Calculated properties

When DyRu2SiC in Cmcm, orthorhombic is calculated with r2SCAN, the elastic constant (C11) is 252 GPa, the elastic constant (C12) is 156 GPa, the elastic constant (C13) is 142 GPa, the elastic constant (C22) is 367 GPa, the elastic constant (C23) is 131 GPa and the elastic constant (C33) is 325 GPa.